Simulation summary

Formula; Symmetry; Theory; Remark; Photon energy hν at the 1 per micron onset of direct absorption [eV]; Calculated absorption onset energy minus bandgap [eV]; Photon energy hν at the 10 per micron onset of direct absorption [eV]; α_direct at λ = 589 nm [per μm]; η_max of an ideal 0.5 μm thick solar cell (direct transitions only) [%]
HfP2O6Cl2; P-3m1; r²SCAN+rVV10 shifted to the HSE06 gap; -; 6.44; 0.20; 7.20; 0.00; 0.0
C6H21Cl3N2; P2_1; r²SCAN+rVV10 shifted to the HSE06 gap; -; 7.12; 0.12; 7.48; 0.00; 0.0
RbLaS2; R-3m; r²SCAN+rVV10 shifted to the HSE06 gap; -; 3.74; 0.27; 3.85; 0.00; 0.4
HgCrO4; P21/c; r²SCAN shifted to the HSE06 gap; -; 3.07; 0.07; 3.57; 0.00; 3.7
Lu(OH)Se; P2_1/m; r²SCAN shifted to the HSE06 gap; -; 3.99; 0.84; 4.28; 0.00; 0.0
C26H32N10NiS2; P-1; r²SCAN+rVV10 shifted to the HSE06 gap; -; 5.11; 0.15; 5.43; 0.00; 0.0
Cs3LaAc2S6; C2/m; r²SCAN+rVV10 shifted to the HSE06 gap; -; 3.60; 0.11; 3.84; 0.00; 0.9
RbTlCu2I4; I222; r²SCAN+rVV10 shifted to the HSE06 gap; -; 3.75; 0.08; 3.78; 0.00; 0.4
RbZn2(BO3)Cl2; R32; r²SCAN shifted to the HSE06 gap; -; 5.99; 0.38; 6.69; 0.00; 0.0
TiSnO4; Cmmm; r²SCAN shifted to the HSE06 gap; -; 4.11; 0.70; 4.89; 0.00; 0.1
La2W2O9; P-1; r²SCAN shifted to the HSE06 gap; -; 4.73; 0.23; 5.09; 0.00; 0.0
MgFe2Mo2O8Cl2; C2/m; r²SCAN+U shifted to the HSE06 gap; -; 2.96; 0.20; 4.35; 0.00; 4.4
YMg2PaS6; R3; r²SCAN shifted to the HSE06 gap; -; 3.26; 0.06; 3.53; 0.00; 2.3
GaPO3Se; P1; r²SCAN shifted to the HSE06 gap; -; 4.90; 0.61; 6.07; 0.00; 0.0
InIrBr6; C2; r²SCAN+rVV10 shifted to the HSE06 gap; -; 3.36; 0.20; 3.54; 0.00; 2.0
FrNdSe2; R-3m; r²SCAN+rVV10 shifted to the HSE06 gap; 4f levels left out; 3.08; 0.52; 3.22; 0.00; 2.9
Cs2TiO(P2O7); P2_12_12_1; r²SCAN shifted to the HSE06 gap; -; 5.65; 0.09; 6.42; 0.00; 0.0
K3LuCl6; R-3; r²SCAN+rVV10 shifted to the HSE06 gap; -; 6.82; 0.15; 7.20; 0.00; 0.0
CmSeBr; P2_1/c; r²SCAN+rVV10 shifted to the HSE06 gap; -; 3.18; 0.11; 3.28; 0.00; 2.9
Ba2(CO3)F2; Pbcn; r²SCAN shifted to the HSE06 gap; -; 7.13; 0.28; 8.28; 0.00; 0.0
strontium tetrachloroaluminate (SrAl2Cl8); I4_1/acd; r²SCAN+rVV10 shifted to the HSE06 gap; -; 7.36; 0.28; 7.79; 0.00; 0.0
NaIn(PO4)F; C2/c; r²SCAN shifted to the HSE06 gap; -; 6.34; 0.96; 7.04; 0.00; 0.0
Li2TlSbCl6; R-3; r²SCAN+rVV10 shifted to the HSE06 gap; -; 3.61; 0.07; 3.94; 0.00; 0.8
SrCaYBiO6; P-4n2; r²SCAN shifted to the HSE06 gap; -; 4.15; 0.33; 4.49; 0.00; 0.0